Computed values

Calculations on the gas-phase reaction ZnH(tBu) → ZnH2 + Me2C=CH2 with r2SCAN-D4//PBE0-D3(BJ) (remark: not checked against measurements) yield an activation enthalpy at 298 K (one step) of 168.2 kJ/mol.
Calculations on the gas-phase oxidative addition of SiH$_{2}$Cl$_{2}$ to RhCl(CO) to form Rh(SiH$_{2}$Cl)Cl$_{2}$(CO) with ωB97M-V//ωB97X-D3(BJ) (remark: this method missed its lab check on activation energies) yield an activation enthalpy at 298 K (from separated reactants, triplet path) of 49.3 kJ/mol.